Simulation summary

PBE run on Ti5CN4 [Immm], -2.4% uniaxial strain along [001], other dimensions held finished: computed band gap = 0.00 eV